Computed values

DFT-PBEsol predicts that the Heusler FeCo₂Ge(110) surface (6.0 Å film) has a nearest-neighbor distance averaged over all atoms of 2.402 Å, a geometric slab thickness excluding atomic radii of 4.254 Å and a minimum distance between any two atoms of 2.355 Å.

DFT-PBEsol predicts that the rock-salt HfC(110) surface (6.5 Å film) has a nearest-neighbor distance averaged over all atoms of 2.158 Å, a geometric slab thickness excluding atomic radii of 4.668 Å and a minimum distance between any two atoms of 2.147 Å.